DFT results

monoclinic ZrO₂, sulfur-for-oxygen substitution, charge +3, spin 1/2, on the O site with 3 Zr at a mean 2.09 Å, about C1 symmetry, nucleus: Zr with 7 O at 2.02 to 2.38 Å, 3.46 Å from the atom with the most spin; HSE06 hybrid DFT (remark: this charge is never the stable one); e²qQ/h (⁹¹Zr) 35.7 MHz; quadrupole asymmetry parameter 0.77; local spin population from Voronoi analysis 0.007 electrons; l = 0 projected spin population in the atom's PAW sphere 0.001 electrons; integrated p spin density inside the atomic PAW sphere 0.001 electrons; atomic d spin population ρ_d (PAW sphere) 0.004 electrons